monoclinic HfO<sub>2</sub> in P2<sub>1</sub>/c, no. 14, carbon-magnesium pair (C<sub>O</sub>–Mg<sub>Hf</sub>), charge 0, spin 1, on the O site with 3 Hf at a mean 2.08 Å, about C1 symmetry
functional: HSE06 hybrid DFT
remark: such values missed their lab check; the ground state is unsure; not corrected for spin contamination
axial ZFS D<sub>SS</sub> from the spin-spin interaction alone: 17266 MHz
spin-spin ZFS parameter abs(E<sub>SS</sub>): 158 MHz

4H-SiC, magnesium-titanium pair (Mg<sub>Si</sub>–Ti<sub>Si</sub>), 4H polytype, charge 0, spin 1, on the quasi-cubic site of Si and the quasi-cubic site of Si, about C1 symmetry
functional: HSE06 hybrid DFT
remark: such values missed their lab check; the ground state is unsure; not corrected for spin contamination; D's sign means little
axial ZFS D<sub>SS</sub> from the spin-spin interaction alone: 1476 MHz
spin-spin ZFS parameter abs(E<sub>SS</sub>): 419 MHz